Computed values

At the DFT-PBEsol level, ZnCuAg4 (C2/m) shows a formation energy of 0.01 eV per atom.
According to DFT (r2SCAN), Mg2AuIn (Cmmm) has a calculated VBM–CBM gap of 0.00 eV.
At the HISS level, Ti5Ga (Cmmm, No. 65) (+3% [001] uniaxial strain, lateral dimensions fixed) shows a calculated VBM–CBM gap of 0.00 eV.
According to OFR2, In2Al4P3As3 (P3m1, No. 156) has a conduction-band effective mass of 0.37 m₀.